[DFT-PBEsol] α-cristobalite SiO2(101) with 4.9 single silanols per nm², band of the antisymmetric Ge-O stretch of OH bonded to Ge (one mode per cell) at the reacting site before the step Ge-O-H* + Hf(NMe2)4 → Ge-O-Hf(NMe2)3* + HNMe2 (earlier: GeCl4 binds at O-H and loses Cl as HCl, then H2O replaces the grafted group's Cl with OH, releasing HCl (three times)), 1.6 nm² cell: bond length averaged over the stretching bonds = 1.750 Å
[DFT-PBEsol] amorphous Si₃N₄ at surface coverages of 4.3 nm⁻² for NH₂ and 4.3 nm⁻² for NH, band of the N-H stretch of hydrogen-bonded NH bonded to two Si (one mode per cell) at the reacting site before the step N-H* + Hf(NMe2)4 → N-Hf(NMe2)3* + HNMe2, 1.2 nm² per periodic cell (remark: one small patch, and a learned potential made the glass): bond length averaged over the stretching bonds = 1.032 Å